Simulation summary

Task: estimate the r2SCAN result for an O vacancy in amorphous InGaZnO4 of low density (5.53 g/cm³) (remark: a learned potential made the glass; not checked against measurements; the RPA puts such levels lower in energy; some of its traps are shallow in r2SCAN, and may ionise in a larger cell).
Answer: site-to-site variation (standard deviation) of the +2/0 defect level 0.26 eV, σ of ε(+2/0) over sites, after any downhill hop at each charge 0.28 eV and σ of ε(+2/0) over sites, both charges on the same site 0.28 eV